- TcTl2KBr8 [P2/m]: r2SCAN+rVV10 Tc-site μ_spin magnitude (incl. SOC) 1.92 μ_B, net spin magnetisation including spin-orbit coupling 2.05 μB per formula unit
- Ni5Se4O12Br2 [P-1]: DFT-HSE06 calculated smallest direct gap 4.36 eV
- Al2GeO4F2 [Pnma]: r2SCAN shifted to the HSE06 gap n∞ 1.62, electronic dielectric constant 2.63, index of refraction at 589 nm 1.63, long-wavelength Δn 0.005, birefringence at a wavelength of 589 nm 0.004, Abbe number Vd 79
- CuNaKP2O7 [P2_1/c]: r2SCAN shifted to the HSE06 gap direct absorption onset at α = 1 μm⁻¹ 4.36 eV, calculated optical absorption onset relative to Eg 0.00 eV, direct absorption onset at α = 10 μm⁻¹ 4.38 eV, direct absorption coefficient at 589 nm 0.00 per μm, maximum theoretical PV efficiency for a 0.5-micrometer-thick absorber (direct absorption only) 0.0 %
- In4AtBr3 [Cmmm]: r2SCAN+rVV10 volume 37.0 Å^3/atom
- AlZn2Sr5 [I4/mcm]: DFT-r2SCAN mean net atomic charge of Sr from Bader analysis 1.18 e, mean net atomic charge of Zn from Bader analysis -1.51 e, mean net atomic charge of Al from Bader analysis -2.87 e
- Tb3O8Se2Cl [Pnma]: DFT-r2SCAN O 2p electron count per atom (filled states) 4.9, occupied O 2p band centre relative to the VBM -2.46 eV
- SrFeTiP3O12 [R3c]: r2SCAN+U P–O nearest-neighbor distance 1.51 Å, Ti–O nearest-neighbor distance 1.91 Å, Fe–O nearest-neighbor distance 1.94 Å, Sr–O nearest-neighbor distance 2.53 Å
- AlMgCa6 [I4/mmm]: DFT-r2SCAN Al 3p electron count per atom (filled states) 3.6, occupied Al 3p band centre relative to EF -1.18 eV
- Au3PtCa [Cmcm]: DFT-r2SCAN unscreened Drude ħω_p 3.98 eV, lowest principal unscreened plasma frequency 3.50 eV, plasmonic figure of merit −ε′/ε″ at 633 nm 0.10, solar absorptivity of the opaque material 44 %, visible light transmission (VLT) through a 10 nm film 27 %, hyperbolic bandwidth 0.00 eV
- In2CdPbCl6 [P4mm]: r2SCAN+rVV10 shifted to the HSE06 gap direct absorption onset at α = 1 μm⁻¹ 4.17 eV, calculated optical absorption onset relative to Eg 0.49 eV, direct absorption onset at α = 10 μm⁻¹ 4.36 eV, direct absorption coefficient at 589 nm 0.00 per μm, maximum theoretical PV efficiency for a 0.5-micrometer-thick absorber (direct absorption only) 0.0 %
- Sn12LaCa3 [P4/mmm]: DFT-r2SCAN unscreened Drude ħω_p 5.06 eV, lowest principal unscreened plasma frequency 5.00 eV, lowest plasmon energy 13.31 eV, plasmonic figure of merit −ε′/ε″ at 633 nm 1.4, solar absorptivity of the opaque material 20 %, visible light transmission (VLT) through a 10 nm film 19 %